First-principles data

RPBE on r²SCAN geometries gives an extra Sb atom in amorphous Ta75Si25 (relaxed from the largest voids, mean over sites) (remark: the same calculation in r2SCAN missed its lab check; a learned potential made the glass; other atoms move most in some hops; single hops understate the barrier to diffusion) a min E_m (single hop) of 1.35 eV and a dissolution energy at the saddle point of the lowest-barrier hop, relative to bulk Sb of 3.39 eV.
RPBE on r²SCAN geometries gives an extra B atom in amorphous TaB2 (relaxed from the largest voids, mean over sites) (remark: the same calculation in r2SCAN missed its lab check; a learned potential made the glass; single hops understate the barrier to diffusion) a min E_m (single hop) of 0.92 eV and a dissolution energy at the saddle point of the lowest-barrier hop, relative to bulk B of 1.30 eV.
PBEsol on r²SCAN geometries gives interstitially incorporated La in amorphous Ru70Ta30 (seeded in the largest open-volume sites and relaxed, site-averaged) (remark: the same calculation in r2SCAN missed its lab check; a learned potential made the glass; single hops understate the barrier to diffusion) a min E_m (single hop) of 2.42 eV.
r2SCAN gives interstitially incorporated Pd in amorphous Ti35Al15N50 (seeded in the largest open-volume sites and relaxed, site-averaged) (remark: this method missed its lab check; a learned potential made the glass; other atoms move most in some hops; the glass settled further at some sites; single hops understate the barrier to diffusion) a min E_m (single hop) of 1.32 eV and a dissolution energy at the saddle point of the lowest-barrier hop, relative to bulk Pd of 2.13 eV.
RPBE on r²SCAN geometries predicts that interstitially incorporated Ga in amorphous TiB2 (seeded in the largest open-volume sites and relaxed, site-averaged) (remark: the same calculation in r2SCAN missed its lab check; a learned potential made the glass; other atoms move most in some hops; the glass settled further at some sites; single hops understate the barrier to diffusion) has a min E_m (single hop) of 1.52 eV.
PBEsol on r²SCAN geometries predicts that interstitially incorporated Zr in amorphous Ir45Ta55 (seeded in the largest open-volume sites and relaxed, site-averaged) (remark: the same calculation in r2SCAN missed its lab check; a learned potential made the glass; single hops understate the barrier to diffusion) has a min E_m (single hop) of 1.46 eV.